| crystal | space group | system | functional | remark | result |
|---|---|---|---|---|---|
| Cu | Fm-3m | H-S pair (interstitial H and S on Cu's site), 108-site supercell, 4.00 Å apart, sharing 1 host neighbour, H beside 6 Cu | r2SCAN meta-GGA | not checked against measurements | binding energy (positive if they attract) -0.030 eV |
| one Co atom adsorbed on 4% biaxially tensile-strained free-standing pristine monolayer 1H-WSe2 | - | - | r²SCAN+rVV10 | this method missed its lab check | binding energy (at its deepest site, against the free atom, positive if bound) 2.69 eV; energy relative to the free atom (at the transition state for passing through) -1.58 eV; energy relative to bulk Co (at its deepest site) 2.20 eV; energy relative to bulk Co (at the transition state for passing through) 3.31 eV |
| K adatom on free-standing graphene with a tetravacancy (one C and its three nearest neighbours removed) | - | - | r²SCAN+rVV10 | this method missed its lab check | binding energy (at its deepest site, against the free atom, positive if bound) 3.09 eV; energy relative to the free atom (at the transition state for passing through) 0.00 eV; energy relative to bulk K (at its deepest site) -2.17 eV; energy relative to bulk K (at the transition state for passing through) 0.92 eV; energy relative to an adatom on the pristine sheet (at its deepest site) -1.64 eV; energy relative to an adatom on the pristine sheet (at the transition state for passing through) 1.45 eV |
| one Na atom on free-standing monolayer 1H-WSe2 with one W vacancy | - | - | HSE06+rVV10 on r²SCAN+rVV10 geometries | the same calculation in r2SCAN+rVV10 missed its lab check | binding energy (at its deepest site, against the free atom, positive if bound) 2.94 eV; energy relative to the free atom (at the transition state for passing through) -1.79 eV; energy relative to an adatom on the pristine sheet (at its deepest site) -2.21 eV; energy relative to an adatom on the pristine sheet (at the transition state for passing through) -1.06 eV |
| one Pd atom on free-standing monolayer 1H-MoS2 with Re in place of one Mo | - | - | RPBE on r²SCAN+rVV10 geometries | the same calculation in r2SCAN+rVV10 missed its lab check | binding energy (at its deepest site, against the free atom, positive if bound) 1.54 eV; energy relative to the free atom (at the transition state for passing through) 3.52 eV; energy relative to an adatom on the pristine sheet (at its deepest site) -0.02 eV; energy relative to an adatom on the pristine sheet (at the transition state for passing through) 5.04 eV |
| one Mo atom on free-standing graphene with a four-atom hole (one C and its three neighbours) | - | - | rev-vdW-DF2 on r²SCAN+rVV10 geometries | the same calculation in r2SCAN+rVV10 missed its lab check | binding energy (at its deepest site, against the free atom, positive if bound) 5.00 eV; energy relative to an adatom on the pristine sheet (at its deepest site) -4.65 eV |
| one Ta atom on free-standing monolayer 1H-WSe2 with one W vacancy | - | - | r²SCAN+rVV10 | this method missed its lab check | binding energy (at its deepest site, against the free atom, positive if bound) 14.54 eV; energy relative to bulk Ta (at its deepest site) -6.23 eV; energy relative to an adatom on the pristine sheet (at its deepest site) -12.55 eV |
| W adatom on free-standing 1T-phase PtSe2 monolayer with a single Pt monovacancy | - | - | RPBE on r²SCAN+rVV10 geometries | the same calculation in r2SCAN+rVV10 missed its lab check; may not be converged; the atom pulls one of the sheet's from its place; a much deeper state that heals the lattice may be missing | binding energy (at its deepest site, against the free atom, positive if bound) 9.25 eV |
| single Rh atom on free-standing graphene with a six-atom vacancy (one ring removed) whose 6 edge atoms are each terminated by one H | - | - | rev-vdW-DF2 on r²SCAN+rVV10 geometries | the same calculation in r2SCAN+rVV10 missed its lab check | binding energy (at its deepest site, against the free atom, positive if bound) 2.49 eV; energy relative to the free atom (at the transition state for passing through) -1.65 eV; energy relative to an adatom on the pristine sheet (at its deepest site) -0.72 eV; energy relative to an adatom on the pristine sheet (at the transition state for passing through) 0.12 eV |
| one Mn adatom on freestanding monolayer h-BN with a single V_B, in-plane lattice expanded by 6% biaxially | - | - | RPBE on r²SCAN+rVV10 geometries | the same calculation in r2SCAN+rVV10 missed its lab check | binding energy (at its deepest site, against the free atom, positive if bound) 7.97 eV; energy relative to the free atom (at the transition state for passing through) -7.94 eV |
| one Cr atom on free-standing monolayer 1H-MoSe2 with two neighbouring empty Se columns | - | - | RPBE on r²SCAN+rVV10 geometries | the same calculation in r2SCAN+rVV10 missed its lab check | binding energy (at its deepest site, against the free atom, positive if bound) 2.62 eV; energy relative to the free atom (at the transition state for passing through) -2.30 eV; energy relative to an adatom on the pristine sheet (at its deepest site) -1.97 eV; energy relative to an adatom on the pristine sheet (at the transition state for passing through) -1.66 eV |
| single Cr atom on suspended 1H-MoS2 monolayer with a 21.8° 5-7 tilt grain boundary having S-S bonds | - | - | RPBE on r²SCAN+rVV10 geometries | the same calculation in r2SCAN+rVV10 missed its lab check | binding energy (at its deepest site, against the free atom, positive if bound) 4.03 eV; energy relative to the free atom (at the transition state for passing through) -2.66 eV; energy relative to an adatom on the pristine sheet (at its deepest site) -3.20 eV; energy relative to an adatom on the pristine sheet (at the transition state for passing through) -1.83 eV |
| single Ta atom on freestanding pristine monolayer 1H-MoSe2 | - | - | r²SCAN+rVV10 | this method missed its lab check; a lower state that displaces an atom of the sheet isn't counted | binding energy (at its deepest site, against the free atom, positive if bound) 4.24 eV; energy relative to bulk Ta (at its deepest site) 4.07 eV |
| single F atom on a pristine freestanding 1H-WS2 monolayer | - | - | HSE06-D3(BJ) on r²SCAN+rVV10 geometries | barely checked against measurements | binding energy (at its deepest site, against the free atom, positive if bound) 1.04 eV; energy relative to ½ F2 (at its deepest site) -0.28 eV |
| Al | Fm-3m, #225 | Cu on one Al site paired with S displaced from the center of a second, vacant Al site, 108-site cell, d_pair = 4.34 Å, site-to-site distance 3.99 Å, no host neighbors in common, CN(S–Al) = 3 | PBEsol on rescaled r²SCAN geometries | the same calculation in r2SCAN missed its lab check on indium's pairs in Cu and Ag; takes r2SCAN's k-mesh correction, which is too large for this functional; may include binding to the vacancy beside S; may not be converged with the k-mesh | binding energy (positive if they attract) 0.031 eV |
| Mn adatom on a free-standing 1H-WSe2 monolayer with two neighbouring V_Se2 column vacancies, top and bottom Se missing in each | - | - | rev-vdW-DF2 on r²SCAN+rVV10 geometries | the same calculation in r2SCAN+rVV10 missed its lab check | binding energy (at its deepest site, against the free atom, positive if bound) 2.91 eV; energy relative to the free atom (at the transition state for passing through) -2.16 eV; energy relative to an adatom on the pristine sheet (at its deepest site) -2.55 eV; energy relative to an adatom on the pristine sheet (at the transition state for passing through) -1.80 eV |
| one Li atom on free-standing monolayer 1H-WS2 with two neighbouring S vacancies in the upper face | - | - | HSE06+rVV10 on r²SCAN+rVV10 geometries | the same calculation in r2SCAN+rVV10 missed its lab check | binding energy (at its deepest site, against the free atom, positive if bound) 2.55 eV; energy relative to the free atom (at the transition state for passing through) 2.85 eV; energy relative to an adatom on the pristine sheet (at its deepest site) -1.13 eV; energy relative to an adatom on the pristine sheet (at the transition state for passing through) 4.28 eV |
| isolated Co atom on substrate-free 1H-MoSe2 single layer with a through-thickness Se divacancy, one Se atom missing from each face at the same lateral site | - | - | rev-vdW-DF2 on r²SCAN+rVV10 geometries | the same calculation in r2SCAN+rVV10 missed its lab check | binding energy (at its deepest site, against the free atom, positive if bound) 3.49 eV; energy relative to the free atom (at the transition state for passing through) -2.78 eV; energy relative to an adatom on the pristine sheet (at its deepest site) -1.16 eV; energy relative to an adatom on the pristine sheet (at the transition state for passing through) -0.45 eV |
| single Ga atom on free-standing monolayer 1H-MoS2 with a single Mo vacancy | - | - | r²SCAN+rVV10 | this method missed its lab check | binding energy (at its deepest site, against the free atom, positive if bound) 5.81 eV; energy relative to bulk Ga (at its deepest site) -2.78 eV; energy relative to an adatom on the pristine sheet (at its deepest site) -4.39 eV |
| single Mn atom on freestanding InSe monolayer with one Se vacancy in the top Se layer | - | - | RPBE on r²SCAN+rVV10 geometries | the same calculation in r2SCAN+rVV10 missed its lab check | binding energy (at its deepest site, against the free atom, positive if bound) 2.44 eV; energy relative to the free atom (at the transition state for passing through) -0.81 eV; energy relative to an adatom on the pristine sheet (at its deepest site) -2.09 eV; energy relative to an adatom on the pristine sheet (at the transition state for passing through) -0.46 eV |
| one Pd atom on defect-free freestanding single-layer 1T-SnS2 | - | - | RPBE on r²SCAN+rVV10 geometries | the same calculation in r2SCAN+rVV10 missed its lab check | binding energy (at its deepest site, against the free atom, positive if bound) 2.38 eV; energy relative to the free atom (at the transition state for passing through) -0.36 eV |
| single In atom on free-standing graphene with a six-atom vacancy (one ring removed) whose 6 edge atoms are each terminated by one H | - | - | rev-vdW-DF2 on r²SCAN+rVV10 geometries | the same calculation in r2SCAN+rVV10 missed its lab check | binding energy (at its deepest site, against the free atom, positive if bound) 1.05 eV; energy relative to the free atom (at the transition state for passing through) 1.24 eV; energy relative to an adatom on the pristine sheet (at its deepest site) -0.11 eV; energy relative to an adatom on the pristine sheet (at the transition state for passing through) 2.18 eV |
| one Ir atom on free-standing graphene with a four-atom hole (one C and its three neighbours) whose 6 rim atoms each carry one H | - | - | HSE06+rVV10 on r²SCAN+rVV10 geometries | the same calculation in r2SCAN+rVV10 missed its lab check; a lower state that displaces an atom of the sheet isn't counted | binding energy (at its deepest site, against the free atom, positive if bound) 2.98 eV; energy relative to an adatom on the pristine sheet (at its deepest site) -1.81 eV |
| single Pb atom on free-standing graphene with a C monovacancy | - | - | RPBE on r²SCAN+rVV10 geometries | the same calculation in r2SCAN+rVV10 missed its lab check | binding energy (at its deepest site, against the free atom, positive if bound) 2.95 eV; energy relative to the free atom (at the transition state for passing through) 3.22 eV; energy relative to an adatom on the pristine sheet (at its deepest site) -2.98 eV; energy relative to an adatom on the pristine sheet (at the transition state for passing through) 3.19 eV |
| one Ni atom on free-standing pristine monolayer 1H-MoSe2 | - | - | r²SCAN+rVV10 | this method missed its lab check | binding energy (at its deepest site, against the free atom, positive if bound) 2.85 eV; energy relative to the free atom (at the transition state for passing through) -1.42 eV; energy relative to bulk Ni (at its deepest site) 2.00 eV; energy relative to bulk Ni (at the transition state for passing through) 3.43 eV |
| one Cs atom on free-standing pristine monolayer 1T-TiS2 | - | - | HSE06+rVV10 on r²SCAN+rVV10 geometries | the same calculation in r2SCAN+rVV10 missed its lab check | binding energy (at its deepest site, against the free atom, positive if bound) 3.40 eV; energy relative to the free atom (at the transition state for passing through) 4.51 eV |
| one Pb atom on defect-free freestanding single-layer 1T-TiS2 | - | - | r²SCAN+rVV10 | this method missed its lab check | binding energy (at its deepest site, against the free atom, positive if bound) 3.29 eV; energy relative to the free atom (at the transition state for passing through) 1.76 eV; energy relative to bulk Pb (at its deepest site) -0.19 eV; energy relative to bulk Pb (at the transition state for passing through) 4.87 eV |
| single Al atom on freestanding graphene containing a 21.8° tilt grain boundary composed of 5-7 rings | - | - | rev-vdW-DF2 on r²SCAN+rVV10 geometries | the same calculation in r2SCAN+rVV10 missed its lab check | binding energy (at its deepest site, against the free atom, positive if bound) 1.84 eV; energy relative to the free atom (at the transition state for passing through) 3.54 eV; energy relative to an adatom on the pristine sheet (at its deepest site) -0.70 eV; energy relative to an adatom on the pristine sheet (at the transition state for passing through) 4.68 eV |
| Ag | Fm-3m, #225 | Cu-In complex formed by replacing two Ag atoms with one Cu and one In, supercell with 108 lattice sites | r2SCAN meta-GGA | this method missed its lab check on indium's pairs in Cu and Ag | binding energy (of the most stable configuration found, positive if they attract) 0.030 eV |
| one Mg atom on free-standing monolayer h-BN with a 21.8° tilt boundary of pentagons and heptagons, with N-N bonds | - | - | r²SCAN+rVV10 | this method missed its lab check | binding energy (at its deepest site, against the free atom, positive if bound) 0.51 eV; energy relative to bulk Mg (at its deepest site) 1.30 eV; energy relative to an adatom on the pristine sheet (at its deepest site) -0.37 eV |
| single Ag atom on free-standing monolayer 1H-WSe2 with a single W vacancy | - | - | r²SCAN+rVV10 | this method missed its lab check | binding energy (at its deepest site, against the free atom, positive if bound) 3.32 eV; energy relative to the free atom (at the transition state for passing through) -3.28 eV; energy relative to bulk Ag (at its deepest site) -0.15 eV; energy relative to bulk Ag (at the transition state for passing through) -0.12 eV; energy relative to an adatom on the pristine sheet (at its deepest site) -2.61 eV; energy relative to an adatom on the pristine sheet (at the transition state for passing through) -2.57 eV |
| Ru | P6_3/mmc, #194 | Al_Ru + C_i defect complex, supercell with 96 lattice sites | r2SCAN meta-GGA | not checked against measurements; the interaction reaches far, so further shells and periodic images may matter | binding energy (of the most stable configuration found, positive if they attract) 0.176 eV |